First-principles data

Compound & Case & Method & Remark & Energy change on dissociation at 0 K [eV] \\
\hline
Hf(NCO)3⁻ + NCO dissociation channel of gas-phase Hf(NCO)4⁻ & - & ωB97M-V//ωB97X-D3(BJ) & not checked against measurements & 5.31 \\
gas-phase dissociation InCl(OtBu)⁺ → In(OtBu) + Cl⁺ & - & ωB97M-V//ωB97X-D3(BJ) & not checked against measurements; the ion is at best metastable & 7.67 \\
gas-phase dissociation Al(CH2SiMe3)Cl2⁻ → Al(CH2SiMe3)Cl⁻ + Cl & - & ωB97M-V//ωB97X-D3(BJ) & not checked against measurements & 4.24 \\
breakup of the free diatomic anion NiCl⁻ into Ni⁻ and a neutral chlorine atom & - & ωB97M-V//ωB97X-D3(BJ) & not checked against measurements; the double hybrid and the other functionals disagree; a ground state's spin is unsure & 4.28 \\
the gas-phase dissociation APTES⁺ → CH3CH2OSi(CH2CH2CH2)(OCH2CH3)2⁺ (rearranged) + NH2 & parent molecule: (3-aminopropyl)triethoxysilane & ωB97M-V//ωB97X-D3(BJ) & not checked against measurements & 1.27 \\
gas-phase dissociation In(O2CH)2⁺ → In(O2CH) + O2CH⁺ (rearranged) & - & ωB97M-V//ωB97X-D3(BJ) & not checked against measurements & 2.23 \\
unimolecular decomposition of the isolated RuH(PF3)4 cation to RuH(PF3)3 + PF3⁺ & - & ωB97M-V//ωB97X-D3(BJ) & not checked against measurements & 5.91 \\
gas-phase dissociation MoCp(OH)2⁺ → Mo(OH)2⁺ + Cp & - & ωB97M-V//ωB97X-D3(BJ) & not checked against measurements; a ground state's spin is unsure & 4.43 \\
gas-phase dissociation Co(CO)2(NO)(NCMe)⁺ → Co(CO)2(NO) + MeCN⁺ & NCMe: acetonitrile & ωB97M-V//ωB97X-D3(BJ) & not checked against measurements; spin-contaminated & 6.34 \\
the gas-phase dissociation AsO2H⁻ → As(O)H⁻ + O & - & ωB97M-V//ωB97X-D3(BJ) & not checked against measurements & 4.24 \\
gas-phase dissociation SiMe2Ph⁻ → SiMePh⁻ + CH3 & - & ωB97M-V//ωB97X-D3(BJ) & not checked against measurements & 2.99 \\
unimolecular decomposition of the isolated Mo(CO)5(PF3) cation to Mo(CO)5 + PF3⁺ & - & ωB97M-V//ωB97X-D3(BJ) & not checked against measurements; far from the other functionals & 4.95 \\
reaction FCO⁺(g) → CO⁺(g) + F(g) & - & ωB97M-V//ωB97X-D3(BJ) & not checked against measurements & 6.37 \\
the gas-phase dissociation Ta(NtBu)(NEt2)3⁺ → Ta(NtBu)(NEt2)2 + NEt2⁺ (rearranged) & - & ωB97M-V//ωB97X-D3(BJ) & not checked against measurements & 2.18 \\
gas-phase dissociation AlCl(NEtMe)⁻ → AlCl + NEtMe⁻ & - & ωB97M-V//ωB97X-D3(BJ) & not checked against measurements & 2.95 \\
the gas-phase dissociation ZrCl3(NMe2)⁻ → ZrCl2(NMe2) + Cl⁻ & - & ωB97M-V//ωB97X-D3(BJ) & not checked against measurements & 2.50 \\